PBE0@PBE gives SnPtS4 (#10) ((100) plane strained biaxially by +1%, remaining dimensions unchanged) a calculated lowest direct bandgap of 2.292 eV.